{"formula": "Pd3Au (L12) at Au richness 1", "xc": "PBE", "average WF [eV]": 5.22, "work-function spread across facets [meV]": 12, "mean surface stress τ [N/m]": 0.656}